Relaxed structures from a DFT study of Ru substituting for Si at the (011) twin boundary in MnP-type NiSi

They can include metastable forms and reference structures, such as a clean host or a free molecule. Learned potentials proposed many of the starting structures, and made any amorphous part.

A slab (Ni80RuSi79), relaxed in r2SCAN with the first 24 atoms held:
160
Lattice="5.111 6.4961 0 -5.111 6.4961 0 0 0 40.47" pbc="T T F"
Si -0.293 2.347 19.711
Si 0.298 5.595 19.711
Si -0.293 8.843 19.711
Si 0.298 12.091 19.711
Si -2.95 4.055 20.719
Si 2.161 4.055 20.719
Si -2.156 7.303 20.719
Si 2.955 7.303 20.719
Ni 1.278 2.13 21.662
Ni -1.276 2.772 21.68
Ni -1.273 5.379 21.662
Ni 3.838 5.378 21.662
Ni -3.829 6.02 21.68
Ni 1.282 6.02 21.68
Ni 1.278 8.627 21.662
Ni -1.276 9.268 21.68
Si -0.399 0.802 22.62
Si 0.404 4.05 22.62
Si -0.399 7.298 22.62
Si 0.404 10.546 22.62
Si -2.842 5.568 23.636
Si 2.269 5.568 23.636
Si -2.263 8.816 23.636
Si 2.848 8.816 23.636
Si -3.158 6.071 6.387
Si -2.065 9.08 6.378
Ni -1.499 4.701 6.553
Si 2.224 5.871 6.644
Ni 1.389 3.878 6.941
Si 3.002 9.113 6.859
Ni -1.294 7.186 7.169
Ni 1.221 10.441 7.172
Ni 3.889 7.129 7.345
Ni -1.314 11 7.509
Ni -3.812 7.889 7.577
Ni 1.345 7.667 7.651
Si 0.081 5.587 7.944
Si -0.344 9.049 8.203
Si 0.4 12.306 8.232
Ru -0.478 3.203 8.415
Si 2.137 4.027 9.099
Si -2.756 4.05 9.133
Si -2.191 7.381 9.21
Si 3.019 7.622 9.302
Ni -1.17 5.395 10.043
Ni 3.834 5.5 9.95
Ni 1.288 2.169 10.137
Ni 1.333 6.068 10.091
Ni 1.202 8.744 10.058
Ni -3.748 6.01 10.325
Ni -1.307 9.286 10.328
Ni -1.341 2.765 10.705
Si -0.323 0.792 11.115
Si 0.429 4.133 11.093
Si -0.319 7.318 11.1
Si 0.341 10.628 11.089
Si 2.834 5.764 11.999
Si -2.161 5.756 12.087
Si -2.883 9.04 12.124
Si 2.107 9.04 12.179
Ni -3.849 7.076 12.86
Ni 1.232 7.077 12.93
Ni -1.234 10.356 12.869
Ni -1.244 3.847 12.957
Ni 3.796 7.689 13.147
Ni 1.328 4.425 13.223
Ni -1.301 7.661 13.195
Ni 1.295 10.945 13.207
Si 0.377 2.472 13.989
Si -0.363 5.72 14.013
Si 0.342 8.994 14.015
Si -0.382 12.255 13.97
Si -2.212 4.123 14.983
Si 2.922 4.112 14.954
Si -2.905 7.347 14.951
Si 2.211 7.366 14.966
Ni -1.232 2.174 15.725
Ni -3.886 5.42 15.738
Ni 1.246 5.42 15.741
Ni -1.24 8.659 15.743
Ni 1.322 2.742 16.08
Ni -1.313 6 16.1
Ni 3.799 5.999 16.073
Ni 1.311 9.248 16.095
Si 0.365 0.804 16.87
Si -0.356 4.051 16.875
Si 0.37 7.298 16.884
Si -0.37 10.548 16.879
Si -2.908 5.649 17.826
Si 2.211 5.649 17.824
Si -2.203 8.895 17.828
Si 2.91 8.895 17.82
Ni 1.243 3.717 18.599
Ni -1.239 6.963 18.603
Ni 3.874 6.964 18.6
Ni 1.243 10.213 18.601
Ni -1.332 4.269 18.976
Ni -3.775 7.52 18.975
Ni 1.341 7.519 18.985
Ni -1.335 10.765 18.983
Ni -1.215 4.238 24.356
Ni -3.89 7.486 24.355
Ni 1.221 7.486 24.354
Ni -1.215 10.735 24.355
Ni 1.318 3.692 24.743
Ni -1.312 6.94 24.743
Ni 3.799 6.94 24.744
Ni 1.318 10.188 24.744
Si -0.339 2.371 25.516
Si 0.346 5.619 25.515
Si -0.339 8.867 25.515
Si 0.346 12.115 25.516
Si -2.186 4.018 26.465
Si 2.926 4.018 26.464
Si -2.919 7.266 26.464
Si 2.192 7.266 26.464
Ni 1.244 2.715 27.267
Ni -1.238 5.963 27.267
Ni 3.873 5.963 27.267
Ni 1.244 9.212 27.267
Ni -1.315 2.133 27.596
Ni -3.79 5.381 27.596
Ni 1.321 5.381 27.596
Ni -1.315 8.629 27.596
Si 0.357 0.827 28.376
Si -0.351 4.075 28.376
Si 0.357 7.323 28.376
Si -0.351 10.572 28.376
Si -2.192 5.676 29.345
Si 2.919 5.676 29.345
Si -2.913 8.924 29.345
Si 2.198 8.924 29.345
Ni 1.252 4.367 30.131
Ni -1.246 7.615 30.131
Ni 3.865 7.615 30.131
Ni 1.252 10.863 30.131
Ni -1.32 3.786 30.439
Ni -3.785 7.034 30.439
Ni 1.326 7.034 30.439
Ni -1.32 10.282 30.439
Si 0.34 2.474 31.21
Si -0.333 5.722 31.21
Si 0.34 8.97 31.21
Si -0.333 12.218 31.21
Si -2.898 3.956 32.262
Si 2.213 3.956 32.262
Si -2.207 7.204 32.262
Si 2.905 7.204 32.262
Ni -1.205 2.644 32.953
Ni -3.899 5.892 32.953
Ni 1.212 5.892 32.953
Ni -1.206 9.14 32.953
Ni 1.279 2.01 33.19
Ni -1.272 5.258 33.189
Ni 3.839 5.258 33.189
Ni 1.279 8.506 33.189
Si -0.4 0.708 33.965
Si 0.406 3.956 33.965
Si -0.4 7.204 33.965
Si 0.406 10.452 33.965

A slab (Ni80RuSi79), relaxed in r2SCAN with the first 24 atoms held:
160
Lattice="5.111 6.4961 0 -5.111 6.4961 0 0 0 40.47" pbc="T T F"
Si -0.293 2.347 19.711
Si 0.298 5.595 19.711
Si -0.293 8.843 19.711
Si 0.298 12.091 19.711
Si -2.95 4.055 20.719
Si 2.161 4.055 20.719
Si -2.156 7.303 20.719
Si 2.955 7.303 20.719
Ni 1.278 2.13 21.662
Ni -1.276 2.772 21.68
Ni -1.273 5.379 21.662
Ni 3.838 5.378 21.662
Ni -3.829 6.02 21.68
Ni 1.282 6.02 21.68
Ni 1.278 8.627 21.662
Ni -1.276 9.268 21.68
Si -0.399 0.802 22.62
Si 0.404 4.05 22.62
Si -0.399 7.298 22.62
Si 0.404 10.546 22.62
Si -2.842 5.568 23.636
Si 2.269 5.568 23.636
Si -2.263 8.816 23.636
Si 2.848 8.816 23.636
Si -2.956 5.704 6.502
Si 2.155 5.704 6.503
Si -2.15 8.953 6.503
Si 2.96 8.953 6.504
Ni 1.283 3.757 7.286
Ni -1.279 7.006 7.286
Ni 3.832 7.006 7.286
Ni 1.283 10.254 7.286
Ni -1.343 4.394 7.515
Ni -3.763 7.642 7.513
Ni 1.348 7.642 7.514
Ni -1.343 10.891 7.514
Si -0.347 2.457 8.211
Si 0.352 5.705 8.211
Si -0.347 8.953 8.211
Si 0.352 12.202 8.211
Si -2.886 4.22 9.262
Si 2.226 4.22 9.261
Si -2.221 7.467 9.261
Si 2.89 7.468 9.261
Ni 1.233 2.286 10.027
Ni -1.228 5.534 10.028
Ni 3.883 5.534 10.027
Ni 1.233 8.782 10.027
Ni -1.305 2.861 10.345
Ni -3.801 6.109 10.345
Ni 1.31 6.109 10.345
Ni -1.305 9.357 10.345
Si -0.355 0.924 11.129
Si 0.36 4.172 11.129
Si -0.355 7.42 11.13
Si 0.36 10.668 11.13
Si -2.197 5.813 12.094
Si 2.914 5.813 12.093
Si -2.909 9.061 12.093
Si 2.202 9.061 12.093
Ni -1.236 3.87 12.882
Ni -3.87 7.118 12.882
Ni 1.241 7.118 12.882
Ni -1.236 10.366 12.882
Ni 1.319 4.454 13.209
Ni -1.314 7.702 13.21
Ni 3.797 7.702 13.209
Ni 1.319 10.95 13.209
Si 0.365 2.51 13.998
Si -0.36 5.758 13.999
Si 0.365 9.006 13.999
Si -0.36 12.254 13.999
Si -2.194 4.118 14.963
Si 2.917 4.117 14.963
Si -2.912 7.365 14.963
Si 2.199 7.365 14.962
Ni -1.236 2.172 15.737
Ni -3.87 5.42 15.738
Ni 1.241 5.42 15.739
Ni -1.236 8.668 15.739
Ni 1.317 2.752 16.085
Ni -1.312 6.001 16.086
Ni 3.799 6 16.086
Ni 1.317 9.248 16.086
Si 0.369 0.806 16.877
Si -0.363 4.053 16.877
Si 0.369 7.302 16.877
Si -0.364 10.549 16.876
Si -2.904 5.649 17.826
Si 2.208 5.649 17.826
Si -2.203 8.897 17.825
Si 2.908 8.896 17.824
Ni 1.242 3.717 18.602
Ni -1.237 6.966 18.601
Ni 3.874 6.965 18.602
Ni 1.243 10.213 18.601
Ni -1.333 4.27 18.978
Ni -3.772 7.519 18.979
Ni 1.339 7.519 18.98
Ni -1.334 10.767 18.977
Ni -1.217 4.237 24.342
Ni 1.217 7.487 24.337
Ni -3.886 7.486 24.369
Ni -1.214 10.725 24.358
Ni -1.328 6.944 24.745
Ni 3.805 6.941 24.74
Ni 1.313 10.179 24.738
Ni 1.324 3.697 24.754
Si -0.319 2.37 25.51
Si 0.325 5.627 25.492
Si -0.334 8.85 25.529
Si 0.353 12.112 25.519
Si -2.209 4.002 26.442
Si 2.189 7.221 26.445
Si 2.937 3.974 26.472
Si -2.941 7.266 26.496
Ni 3.884 5.927 27.249
Ni 1.243 2.699 27.342
Ni -1.262 5.954 27.271
Ni 1.26 9.162 27.279
Ni -1.323 2.08 27.532
Ni 1.312 5.352 27.509
Ni -3.783 5.366 27.603
Ni -1.292 8.583 27.622
Si -0.456 4.046 28.28
Si -0.319 10.547 28.334
Si 0.396 7.259 28.378
Si 0.269 0.765 28.477
Si -2.211 5.616 29.387
Si 2.992 5.622 29.375
Si -2.876 8.761 29.363
Si 2.243 8.796 29.369
Ni 1.223 4.236 29.733
Ni -1.187 7.492 30.149
Ni 1.253 10.766 30.137
Ni -1.257 10.14 30.311
Ni -1.352 3.727 30.404
Ni 1.385 6.871 30.415
Ni 3.891 7.553 30.398
Ni -3.832 6.979 30.519
Si 0.469 2.616 31.168
Si -0.199 5.525 31.328
Si 0.373 8.86 31.252
Si -0.418 11.998 31.364
Ru 2.075 4.669 32.028
Si -2.156 7.273 32.24
Si -2.894 4.021 32.263
Si 2.639 7.054 32.518
Ni -1.208 2.637 32.814
Ni -1.253 9.351 32.879
Ni -3.87 5.968 32.956
Ni 1.331 2.092 33.121
Ni -1.33 5.41 33.294
Ni 1.266 8.653 33.295
Ni 3.938 5.34 33.516
Si 0.452 4.081 33.596
Si -0.338 0.838 33.825
Ni 1.064 6.164 33.903
Si -0.595 7.533 34.072
Si 0.488 10.547 34.077

A slab (Ni80RuSi79), relaxed in r2SCAN with the first 24 atoms held:
160
Lattice="5.111 6.4961 0 -5.111 6.4961 0 0 0 40.47" pbc="T T F"
Si -0.293 2.347 19.711
Si 0.298 5.595 19.711
Si -0.293 8.843 19.711
Si 0.298 12.091 19.711
Si -2.95 4.055 20.719
Si 2.161 4.055 20.719
Si -2.156 7.303 20.719
Si 2.955 7.303 20.719
Ni 1.278 2.13 21.662
Ni -1.276 2.772 21.68
Ni -1.273 5.379 21.662
Ni 3.838 5.378 21.662
Ni -3.829 6.02 21.68
Ni 1.282 6.02 21.68
Ni 1.278 8.627 21.662
Ni -1.276 9.268 21.68
Si -0.399 0.802 22.62
Si 0.404 4.05 22.62
Si -0.399 7.298 22.62
Si 0.404 10.546 22.62
Si -2.842 5.568 23.636
Si 2.269 5.568 23.636
Si -2.263 8.816 23.636
Si 2.848 8.816 23.636
Si -2.957 5.701 6.502
Si 2.154 5.701 6.502
Si -2.151 8.95 6.503
Si 2.96 8.95 6.503
Ni 1.283 3.754 7.286
Ni -1.279 7.002 7.285
Ni 3.832 7.002 7.285
Ni 1.283 10.25 7.286
Ni -1.344 4.391 7.514
Ni -3.764 7.639 7.513
Ni 1.347 7.639 7.513
Ni -1.344 10.887 7.514
Si -0.348 2.454 8.211
Si 0.351 5.702 8.211
Si -0.348 8.95 8.211
Si 0.351 12.198 8.211
Si -2.886 4.217 9.261
Si 2.225 4.217 9.261
Si -2.222 7.465 9.261
Si 2.889 7.465 9.261
Ni 1.232 2.283 10.027
Ni -1.229 5.531 10.027
Ni 3.882 5.531 10.027
Ni 1.232 8.779 10.026
Ni -1.306 2.858 10.344
Ni -3.802 6.106 10.345
Ni 1.309 6.106 10.344
Ni -1.306 9.354 10.344
Si -0.356 0.921 11.129
Si 0.359 4.169 11.129
Si -0.356 7.417 11.129
Si 0.359 10.665 11.129
Si -2.198 5.811 12.093
Si 2.913 5.811 12.093
Si -2.91 9.058 12.093
Si 2.201 9.058 12.092
Ni -1.237 3.867 12.881
Ni -3.87 7.115 12.882
Ni 1.241 7.115 12.881
Ni -1.237 10.363 12.881
Ni 1.318 4.451 13.209
Ni -1.315 7.7 13.209
Ni 3.796 7.7 13.209
Ni 1.318 10.948 13.208
Si 0.364 2.507 13.998
Si -0.36 5.755 13.998
Si 0.364 9.004 13.998
Si -0.361 12.251 13.997
Si -2.195 4.116 14.961
Si 2.917 4.116 14.962
Si -2.913 7.364 14.962
Si 2.198 7.364 14.962
Ni -1.237 2.171 15.737
Ni -3.871 5.419 15.736
Ni 1.24 5.418 15.738
Ni -1.237 8.667 15.738
Ni 1.316 2.751 16.085
Ni -1.313 5.999 16.084
Ni 3.798 5.999 16.084
Ni 1.316 9.247 16.085
Si 0.368 0.804 16.875
Si -0.365 4.052 16.876
Si 0.368 7.3 16.876
Si -0.364 10.549 16.876
Si -2.904 5.648 17.824
Si 2.208 5.648 17.825
Si -2.203 8.897 17.825
Si 2.908 8.896 17.825
Ni 1.242 3.717 18.599
Ni -1.238 6.965 18.601
Ni 3.873 6.964 18.601
Ni 1.242 10.213 18.6
Ni -1.334 4.27 18.978
Ni -3.773 7.518 18.976
Ni 1.339 7.519 18.976
Ni -1.334 10.766 18.978
Ni -1.21 4.244 24.356
Ni -3.887 7.489 24.357
Ni 1.218 7.481 24.355
Ni -1.219 10.733 24.355
Ni 1.315 3.691 24.74
Ni 3.797 6.939 24.734
Ni 1.32 10.186 24.738
Ni -1.309 6.938 24.75
Si -0.346 2.371 25.507
Si 0.343 5.613 25.549
Si -0.349 8.869 25.521
Si 0.343 12.114 25.498
Si -2.17 4.021 26.462
Si 2.914 4.006 26.467
Si 2.201 7.241 26.453
Si -2.919 7.266 26.469
Ni 3.884 5.948 27.249
Ni 1.261 9.205 27.223
Ni 1.224 2.7 27.255
Ni -1.254 5.965 27.312
Ni -1.32 2.125 27.573
Ni -3.788 5.368 27.563
Ni 1.343 5.371 27.628
Ni -1.321 8.632 27.615
Si 0.397 7.333 28.324
Si 0.331 0.786 28.385
Si -0.363 4.061 28.392
Si -0.288 10.553 28.357
Si -2.992 8.799 29.327
Si 2.179 8.98 29.339
Si -2.286 5.616 29.381
Si 3.066 5.598 29.403
Ni -1.235 7.516 30.004
Ni 1.27 4.316 30.064
Ni 3.843 7.638 30.056
Ni -1.349 10.023 30.233
Ni 1.38 7.012 30.337
Ni 1.17 10.858 30.28
Ni -1.336 3.766 30.462
Ni -3.88 7.008 30.46
Si -0.308 5.711 31.1
Si 0.344 8.906 31.21
Si 0.282 2.437 31.255
Ru 4.037 5.539 31.797
Si 2.252 3.93 32.134
Si -2.101 7.265 32.174
Si 2.892 7.559 32.16
Si -2.824 3.998 32.376
Ni -3.774 5.968 32.714
Ni 1.327 5.992 32.707
Ni -1.172 9.18 32.918
Ni -1.13 5.309 33.128
Ni 1.32 2.035 33.165
Ni -1.098 2.736 33.189
Ni 1.272 8.677 33.263
Si 4.673 6.953 33.73
Si 0.13 10.852 33.709
Si -0.283 7.217 33.904
Si 0.688 4.131 34.03
Ni 3.052 4.878 34.088
